Computed values

With DFT-HSE06, we obtain for a (1 0 0) slab of La2AuCu in No. 31 (9.3 Å thick film) (remark: doubtful) an electronic DOS in a window of about ±0.2 eV centered on the Fermi energy of 0.809 states/eV per atom.

Calculations on a (1 0 0) slab of PdNiAu6 in No. 139 (4.0 Å thick film) with HISS yield an electronic DOS in a window of about ±0.2 eV centered on the Fermi energy of 0.251 states/eV per atom and a maximum local spin moment of 1.001 μB.

With rMS-RPBEl, we obtain for the (10-10) surface of TaIrRh in P63/mmc (11.4 Å film) an electronic DOS in a window of about ±0.2 eV centered on the Fermi energy of 0.659 states/eV per atom.

With r2SCAN+SOC, we obtain for a (0 0 1) slab of FeB-type ZrGe (5.4 Å thick film) an electronic DOS in a window of about ±0.2 eV centered on the Fermi energy of 0.515 states/eV per atom.

With DFT (LDA), we obtain for a (1 0 1) slab of Zr4CoPd in No. 124 (8.2 Å thick film) an electronic DOS in a window of about ±0.2 eV centered on the Fermi energy of 1.167 states/eV per atom.

Calculations on Ti2ZnO in No. 63 with v2-sregTM yield an electronic DOS in a window of about ±0.2 eV centered on the Fermi energy of 0.706 states/eV per atom.

With AM05, we obtain for a (1 1 0) slab of Ag4Zn in No. 12 (10.2 Å thick film) an electronic DOS in a window of about ±0.2 eV centered on the Fermi energy of 0.311 states/eV per atom.

Calculations on TaCrB4 in No. 191 with TM yield an electronic DOS in a window of about ±0.2 eV centered on the Fermi energy of 0.321 states/eV per atom, a spin polarisation in the vicinity of the Fermi level of 23.81 % and a maximum local spin moment of 1.955 μB.

With DFT-PBEsol, we obtain for a (10-10) film of YbZnPb (about 8 Å thick, with Hg for the outermost Zn) (remark: doubtful) an electronic DOS in a window of about ±0.2 eV centered on the Fermi energy of 2.316 states/eV per atom.

Calculations on a (1 1 0) slab of Sc4RuPd3 in No. 123 (9.1 Å thick film) with DFT-HSE06 (remark: doubtful) yield an electronic DOS in a window of about ±0.2 eV centered on the Fermi energy of 0.419 states/eV per atom.

With HSE12s, we obtain for a (0 0 1) slab of NiCuAl in No. 63 (9.5 Å thick film) an electronic DOS in a window of about ±0.2 eV centered on the Fermi energy of 0.309 states/eV per atom.

Calculations on InSn5 in Cmmm with LDA (VWN) (remark: doubtful) yield an electronic DOS in a window of about ±0.2 eV centered on the Fermi energy of 0.499 states/eV per atom.

Calculations on a (0 0 1) slab of Co3Si in No. 63 (3.6 Å thick film) with DFT-HSE06 yield an electronic DOS in a window of about ±0.2 eV centered on the Fermi energy of 0.263 states/eV per atom, a spin polarisation in the vicinity of the Fermi level of 11.30 % and a maximum local spin moment of 1.870 μB.

Calculations on a film, in (001) orientation, of Ti2Rh3 (thickness ~8 Å, Co replacing the outermost Rh atoms) with MS0 (remark: doubtful) yield an electronic DOS in a window of about ±0.2 eV centered on the Fermi energy of 0.525 states/eV per atom, a spin polarisation in the vicinity of the Fermi level of 22.55 % and a maximum local spin moment of 1.429 μB.

Calculations on Sc2RuSn in No. 123 with DFT-PBEsol (remark: doubtful) yield an electronic DOS in a window of about ±0.2 eV centered on the Fermi energy of 0.334 states/eV per atom.

With DFT-PBEsol, we obtain for Ba2PtSi in R3m an electronic DOS in a window of about ±0.2 eV centered on the Fermi energy of 0.753 states/eV per atom and an average band velocity magnitude at E_F of 2.791 10⁵ m/s.